With DFT-HSE06, we obtain for Ca2 Pt1 Si1 (Cmcm, #63) a ρ of 5.70 g/cm^3 and an energy relative to competing phases of 56 meV/atom.
Calculations on Bi1 Sb3 Zn2 (P2<sub>1</sub>/c, #14) with DFT-r2SCAN yield a ρ of 6.09 g/cm^3, an energy relative to competing phases of 17 meV/atom and a cohesive energy E<sub>c</sub> of 2.20 eV atom⁻¹.
With DFT-r2SCAN, we obtain for Ca2 N1 Na5 (R-3m, #166) a ρ of 1.38 g/cm^3, an energy relative to competing phases of 6 meV/atom, a cohesive energy E<sub>c</sub> of 2.12 eV atom⁻¹ and a density of states at the Fermi level of 0.37 per eV per atom.
With DFT-r2SCAN, we obtain for B1 Co3 O6 (Pnma, #62) a ρ of 5.54 g/cm^3, an energy relative to competing phases of 23 meV/atom and a cohesive energy E<sub>c</sub> of 5.35 eV atom⁻¹.
Calculations on Hg2 Zn1 (Pnnm, #58) with DFT-r2SCAN yield a ρ of 11.31 g/cm^3, a cohesive energy E<sub>c</sub> of 0.71 eV atom⁻¹ and a density of states at the Fermi level of 0.265 per eV per atom.
With DFT-r2SCAN, we obtain for Li1 Nb3 (Pm-3n, #223) a ρ of 6.94 g/cm^3, a cohesive energy E<sub>c</sub> of 4.83 eV atom⁻¹ and a density of states at the Fermi level of 1.209 per eV per atom.
With DFT-r2SCAN, we obtain for YMg3Hf12C4N12 (R-3m) a ρ of 11.12 g/cm^3, an energy relative to competing phases of 17 meV/atom, a cohesive energy E<sub>c</sub> of 7.08 eV atom⁻¹ and a density of states at the Fermi level of 0.15 per eV per atom.
Calculations on Br4 Cs1 Ga1 (Pnma, #62) with DFT-r2SCAN yield a ρ of 3.71 g/cm^3, an energy relative to competing phases of -124 meV/atom and a cohesive energy E<sub>c</sub> of 2.90 eV atom⁻¹.